Simulation summary

L12 Fe$_3$Ga, (001)-plane biaxial strain: +2%, cell clamped out of plane
functional: HSE06 hybrid DFT
electronic DOS in a window of about ±0.2 eV centered on the Fermi energy: 0.419 states/eV per atom
spin polarisation near the Fermi level: -40.02 %
max. atomic spin moment m$_s$: 3.139 μB
strain energy: -4.968 meV atom⁻¹
average of the two in-plane principal stresses (tension taken as positive): 0.255 GPa
lab value: unstrained Fe3Ga (Fm-3m): ordered moment = 1.5 μB (for Fe, 298 K, site A)

AgAl$_4$ (No. 166), uniaxial [11$\bar{2}$0] strain of -2%
functional: r2SCAN meta-GGA
electronic DOS in a window of about ±0.2 eV centered on the Fermi energy: 0.298 states/eV per atom
strain energy: 1.878 meV atom⁻¹
axial stress under uniaxial loading (tensile positive): -1.979 GPa

AuAgIn3Sn (Pmm2), at 3 GPa
functional: DFT-LDA
electronic DOS in a window of about ±0.2 eV centered on the Fermi energy: 0.361 states/eV per atom

TiMoCN (No. 119)
functional: vdW-DF3-opt1
electronic DOS in a window of about ±0.2 eV centered on the Fermi energy: 0.573 states/eV per atom

TiZn$_3$ (No. 194)
functional: rMS-RPBEl
electronic DOS in a window of about ±0.2 eV centered on the Fermi energy: 0.475 states/eV per atom

alpha-Ta$_2$C (No. 164), -0.8% isotropic strain within the (11$\bar{2}$0) plane
functional: DFT (PBEsol)
electronic DOS in a window of about ±0.2 eV centered on the Fermi energy: 0.242 states/eV per atom
strain energy: 3.147 meV atom⁻¹
average of the two in-plane principal stresses (tension taken as positive): -4.653 GPa

La$_3$YBi$_4$ (No. 65)
functional: HSE06 hybrid DFT
electronic DOS in a window of about ±0.2 eV centered on the Fermi energy: 0.087 states/eV per atom
VRH shear modulus G: 31.14 GPa
Hill-averaged Young's modulus: 78.15 GPa
Poisson's ratio (Hill): 0.255
aggregate compressional wave velocity V$_P$: 3.458 km/s
transverse wave speed c$_T$ in a polycrystalline solid: 1.984 km/s

Zr$_2$MgIn (No. 139)
functional: BEEF-vdW
electronic DOS in a window of about ±0.2 eV centered on the Fermi energy: 0.961 states/eV per atom
average band velocity magnitude at E$_F$: 3.724 10⁵ m/s

3R-NbS$_2$, [11$\bar{2}$0]–[0001] shear strain: +1.5%
functional: HSE12s
electronic DOS in a window of about ±0.2 eV centered on the Fermi energy: 0.791 states/eV per atom
average band velocity magnitude at E$_F$: 2.563 10⁵ m/s

MgSc$_2$Cd (No. 225)
functional: r2SCAN meta-GGA
electronic DOS in a window of about ±0.2 eV centered on the Fermi energy: 0.971 states/eV per atom
average band velocity magnitude at E$_F$: 2.620 10⁵ m/s
Drude ħω_p (rms average over x, y and z): 2.817 eV
orientationally averaged ρλ figure of merit: 18.56 10⁻¹⁶ Ω m²

MoAs (No. 129)
functional: r2SCAN meta-GGA
electronic DOS in a window of about ±0.2 eV centered on the Fermi energy: 0.511 states/eV per atom
average band velocity magnitude at E$_F$: 5.549 10⁵ m/s
Drude ħω_p (rms average over x, y and z): 5.805 eV
intraband plasma energy for polarisation parallel to the basal plane: 6.151 eV
bare c-axis plasma frequency ω$_p$,c: 5.041 eV
orientationally averaged ρλ figure of merit: 9.652 10⁻¹⁶ Ω m²

Hf4RhCu (P4/mmm), on the lattice of Hf4RhAu
functional: HSE06 hybrid DFT
electronic DOS in a window of about ±0.2 eV centered on the Fermi energy: 0.449 states/eV per atom

cubic Ba2 Ir1 O6 Zn1 (Fm-3m), external pressure of 3 GPa
functional: AM05+U
remark: not the ground state
electronic DOS in a window of about ±0.2 eV centered on the Fermi energy: 0.521 states/eV per atom
spin polarisation near the Fermi level: 18.00 %
max. atomic spin moment m$_s$: 1.060 μB

Nb4N5 (I4/m), +1.6% biaxial strain in the (001) plane
functional: DFT (PBEsol)
electronic DOS in a window of about ±0.2 eV centered on the Fermi energy: 0.237 states/eV per atom
strain energy: 10.60 meV atom⁻¹
average of the two in-plane principal stresses (tension taken as positive): 9.105 GPa

Mo$_2$CSi (No. 194)
functional: PBEsol+SOC
electronic DOS in a window of about ±0.2 eV centered on the Fermi energy: 0.605 states/eV per atom

Ta$_3$Ru (No. 71)
functional: HISS
electronic DOS in a window of about ±0.2 eV centered on the Fermi energy: 0.340 states/eV per atom
average band velocity magnitude at E$_F$: 6.230 10⁵ m/s

Cd$_2$Ag$_3$ (No. 71)
functional: AM05
electronic DOS in a window of about ±0.2 eV centered on the Fermi energy: 0.270 states/eV per atom

Ta4Au (Fmmm), -3% biaxial strain in the (010) plane
functional: v2-sregTM
electronic DOS in a window of about ±0.2 eV centered on the Fermi energy: 0.886 states/eV per atom

FeAlGe (No. 129)
functional: HSE06 hybrid DFT
electronic DOS in a window of about ±0.2 eV centered on the Fermi energy: 0.309 states/eV per atom
VRH shear modulus G: 89.54 GPa
Hill-averaged Young's modulus: 224.0 GPa
stiffness matrix element C11: 288.8 GPa
stiffness matrix element C12: 61.76 GPa
stiffness matrix element C13: 84.04 GPa

CaIrPd (No. 74)
functional: HSE06 hybrid DFT
electronic DOS in a window of about ±0.2 eV centered on the Fermi energy: 0.364 states/eV per atom

ZrRhPdAu (No. 47), ε = +1.6% along [010], all other strain components zero
functional: r2SCAN+SOC
electronic DOS in a window of about ±0.2 eV centered on the Fermi energy: 0.204 states/eV per atom
average band velocity magnitude at E$_F$: 3.549 10⁵ m/s
strain energy: 3.758 meV atom⁻¹
axial stress under uniaxial loading (tensile positive): 4.423 GPa

Sc3PdAl3Si2 (P-62m)
functional: rSCAN
electronic DOS in a window of about ±0.2 eV centered on the Fermi energy: 0.385 states/eV per atom

Nb3Fe (Fm-3m)
functional: mBEEF
remark: doubtful: a missing or small moment may come from starting with too little spin, or none
electronic DOS in a window of about ±0.2 eV centered on the Fermi energy: 0.780 states/eV per atom
average band velocity magnitude at E$_F$: 3.905 10⁵ m/s

Hg$_2$Ge$_2$Sb$_3$As (No. 5)
functional: r2SCAN+rVV10
electronic DOS in a window of about ±0.2 eV centered on the Fermi energy: 0.038 states/eV per atom

TiNi4Au (F-43m)
functional: r2SCAN+rVV10
electronic DOS in a window of about ±0.2 eV centered on the Fermi energy: 0.603 states/eV per atom

La$_2$ScZrP$_4$ (No. 10), fixed Y$_2$ScZrP$_4$ cell
functional: OFR2
electronic DOS in a window of about ±0.2 eV centered on the Fermi energy: 0.232 states/eV per atom

LaPdGe (No. 194)
functional: DFT-LDA
electronic DOS in a window of about ±0.2 eV centered on the Fermi energy: 0.984 states/eV per atom

W$_2$RhC (No. 194)
functional: HSEsol+SOC
electronic DOS in a window of about ±0.2 eV centered on the Fermi energy: 0.410 states/eV per atom

Al$_3$Ga (No. 221)
functional: DFT-LDA
electronic DOS in a window of about ±0.2 eV centered on the Fermi energy: 0.386 states/eV per atom
average band velocity magnitude at E$_F$: 12.47 10⁵ m/s

CaIrSn (P4/nmm), +3% biaxial strain in the (001) plane
functional: DFT-LDA
electronic DOS in a window of about ±0.2 eV centered on the Fermi energy: 0.575 states/eV per atom

Sc$_3$IrIn$_2$Al$_3$ (No. 189)
functional: r2SCAN meta-GGA
electronic DOS in a window of about ±0.2 eV centered on the Fermi energy: 0.360 states/eV per atom

ZrPd2 (I4/mmm), on the lattice of TiPd2
functional: N12
electronic DOS in a window of about ±0.2 eV centered on the Fermi energy: 0.581 states/eV per atom